First-principles data

one S atom on free-standing graphene with a four-atom hole (one C and its three neighbours)
functional: r2SCAN+rVV10
remark: r2SCAN+rVV10 missed the one such barrier measured; bonds of the sheet break open; only between two bound sites, not for getting free; leaving the opening costs more
penetration barrier through the sheet from the landing site: 0.06 eV

amorphous oxide with a metal composition of In:Ga:Zn = 4:1:1, O atom (bonded to 2 In and 1 Ga; 3.20 Å from the defect) at an O vacancy (charge 0; the missing O was bonded to 3 In; nearest metals In at 1.7 Å, In at 2.1 Å, In at 2.5 Å, In at 3.1 Å and In at 3.1 Å)
functional: HSE06 on r2SCAN geometries
remark: such values missed their lab check; a learned potential made the glass; it may ionize in a larger cell
C_Q (e²qQ/h) of ¹⁷O: 4.89 MHz

cubic Mo (space group Im-3m), Cu_Mo-N_i pair, 108-site supercell, 2.49 Å apart, sharing 2 host neighbours, N beside 5 Mo
functional: DFT-r2SCAN
remark: not checked against measurements; the interaction reaches far, so further shells and periodic images may matter
binding energy E<sub>b</sub> (positive values indicate an attractive interaction): 0.091 eV

Sb2Te3, recoiling Te atom, tetradymite structure, bonded to 6 Sb, 140-atom cell at 0 K, at r2SCAN+rVV10's lattice, kicked about 3° off [11-20], 45° from pointing at a bonded neighbour, on a line that passes 0.2 Å from the Te atom 4.3 Å ahead
functional: r2SCAN molecular dynamics
remark: not checked against measurements; may depend on the cell's size, as an interstitial ended nearer an image of its vacancy
displacement threshold energy E<sub>d</sub> for creating a stable defect of any kind: 21.6 eV
TDE for Frenkel pair production (PKA or any other atom): 21.6 eV

alpha-quartz SiO2 (space group P3221), C on Si's site next to S on O's site, charge -1, spin 1/2, about C1 symmetry, nucleus: Si with 4 O at 1.60 to 1.62 Å, 2.92 Å from the atom with the most spin
functional: DFT-HSE06
remark: a lower, rearranged state exists; the isotropic part lacks core polarization
weakest principal silicon-29 hyperfine coupling: -30.3 MHz
²⁹Si principal hyperfine coupling constant (intermediate in magnitude): -30.4 MHz
²⁹Si principal hyperfine coupling constant of largest magnitude: -39.5 MHz

Si<sub>0.5</sub>Ge<sub>0.5</sub>(100) surface with OH bound to the Si atom and H to the Ge atom of each dimer, on alternating sides of the row, F atom (in F2N; bonded to N; accepting an H bond from O; one of 2 alike) of reacted NF3 (split into F2N (on Ge) and F (on Si)), coverage 0.82 per nm²
functional: PBEsol ΔSCF on r2SCAN+rVV10 geometries
remark: one random arrangement of the alloy; other products may be lower; less sure, as electrons probably drifted into a level that the hole pulls down
F 1s BE (vs. E<sub>vac</sub> of the adsorbate-free surface, one-point calibration to experiment): 690.34 eV

amorphous oxide with a metal composition of In:Ga:Zn = 2:1:3, Zn atom (bonded to 4 O; 3.93 Å from the defect) at an O vacancy holding two H (charge 0; as two H on metals; the missing O was bonded to 1 Ga and 3 Zn; nearest metals Zn at 1.9 Å, Zn at 2.0 Å, Zn at 2.5 Å, Ga at 3.2 Å and Zn at 3.3 Å)
functional: LAK on r2SCAN geometries
remark: such values missed their lab check; a learned potential made the glass
electric quadrupole interaction constant C_Q(⁶⁷Zn): 31.4 MHz

bare wurtzite ZnO(10-10), C atom (in C6H18N3Sn; bonded to 3 H and N; one of 6 alike) of the adsorbed product of the step Sn(NMe2)4 → Sn(NMe2)3* + NMe2*, coverage 0.75 per nm²
functional: PBEsol ΔSCF on r2SCAN+rVV10 geometries
remark: not checked against measurements; the product may have lower forms
C 1s binding energy shift with respect to C bound to 3 H and one N in gas-phase TDMASn: 0.30 eV

aqueous reaction of H<sub>2</sub>SO<sub>5</sub> with GeH(GeH<sub>3</sub>)(OH)-GeH<sub>3</sub> (a model cluster for germanium) that oxidizes the Ge–Ge bond, 3 further explicit waters, etchant at 1 mol/L, its parts already together, multistep oxidation
functional: ωB97M-V/SMD//B3LYP-D4
remark: this method missed its lab check
relative Gibbs energy of the pre-reactive complex (25 °C, separated reactants as zero): 5.4 kJ/mol
free energy of intermediate 1 (adduct) at 25 °C with respect to the separated reactants: 12.8 kJ/mol
ΔG of the second intermediate vs. separated reactants (adduct, 25 °C): 18.8 kJ/mol
ΔG of the product complex vs. separated reactants (25 °C): -379.4 kJ/mol

the reaction AlH(CH3)* → AlH* + CH3* on Al-terminated NiAl(100)
functional: harmonic transition-state theory on rev-vdW-DF2
remark: this method missed its lab check on barriers
log10 of the rate constant of the forward reaction in s⁻¹ at 200 °C: 4.8
log10 of the rate constant of the forward reaction in s⁻¹ at 300 °C: 6.0
log10 of the rate constant of the forward reaction in s⁻¹ at 400 °C: 6.9
log10 of the reverse rate coefficient in s⁻¹ per surface site at 300 °C, for unit coverages of the reacting species: 4.0

tetragonal Ti<sub>2</sub>N (space group P4<sub>2</sub>/mnm), migration of the iodine interstitial, at the highest saddle for diffusion in three dimensions, I next to 7 Ti and 3 N, host Ti/N displaced off the lattice sites
functional: DFT-r2SCAN
remark: rough, from a coarse k-mesh
Ω<sub>rel</sub>: 28.1 Å^3

short-circuited TiN(111)/ZrO<sub>2</sub>(001)/TiN(111) capacitor with a polar Pca2_1 film and Ti-terminated electrodes, 8 cation planes thick, rock-salt TiN strained to fit the film, abrupt single-domain model, polarization counted from cubic fluorite, with 1 O added for each outermost cation at its top interface, polarized toward the top interface, planes counted from the interface that the polarization points away from
functional: r2SCAN+rVV10
remark: not checked against measurements
local density of states at the Fermi energy in cation plane 7: 0.039 per eV per cation
local density of states at the Fermi energy in cation plane 8: 0.12 per eV per cation